Simulation summary

| formula | symmetry | case | theory | result |
|---|---|---|---|---|
| TiNbC2 | R-3m | (0001) surface, ending in half a plane of Ti over C | r²SCAN | vertical relaxation of surface titanium (negative towards the centre of the slab) -0.27 Å |
| Ca5Zn4(001) surface | C2/m | top layer half a plane of Ca, then CaZn | r²SCAN | vertical relaxation of surface calcium (negative towards the centre of the slab) 0.18 Å |
| Cs3SbS4·H2O | P21/c | (100) surface, ending in S over Cs | r²SCAN+rVV10 | vertical relaxation of surface sulfur (negative towards the centre of the slab) 0.08 Å |
| SnWO4(110) surface | Pnna | top layer O, then O, O, W and O | r²SCAN | vertical relaxation of surface oxygen (negative towards the centre of the slab) 0.07 Å |
| B2 HfRu | Pm-3m | (100) surface, ending in half a plane of Ru over Hf | r²SCAN | vertical relaxation of surface ruthenium (negative towards the centre of the slab) -0.31 Å |
| RbTmS2 | R-3m | (10-14) surface, ending in S over RbTm | r²SCAN+rVV10 | vertical relaxation of surface sulfur (negative towards the centre of the slab) 0.00 Å |
| LaPdSn | Pnma | (001) surface, ending in PdSn over La | r²SCAN | vertical relaxation of surface tin (negative towards the centre of the slab) 0.00 Å; vertical relaxation of surface palladium (negative towards the centre of the slab) -0.42 Å |
| Mg2ZnO3(10-12) surface | P-3m1 | top layer Mg2ZnO3, then Mg2ZnO3 | r²SCAN | vertical relaxation of surface oxygen (negative towards the centre of the slab) 0.02 Å; vertical relaxation of surface magnesium (negative towards the centre of the slab) -0.03 Å; vertical relaxation of surface zinc (negative towards the centre of the slab) -0.02 Å |
| MoCo2B4(011) surface | Immm | top layer half a plane of Mo, then Co | r²SCAN | vertical relaxation of surface molybdenum (negative towards the centre of the slab) -0.19 Å |
| UTe4Br5(011) surface | P-1 | top layer Br, then U | r²SCAN+rVV10 | vertical relaxation of surface bromine (negative towards the centre of the slab) -0.05 Å |
| Ca2Cu6P5(107) surface | I4/mmm | top layer Cu, then CuP | r²SCAN | vertical relaxation of surface copper (negative towards the centre of the slab) -0.60 Å |
| Sr2YRhO6(010) surface | P2_1/c | top layer O, then O and Sr | r²SCAN | vertical relaxation of surface oxygen (negative towards the centre of the slab) -0.38 Å |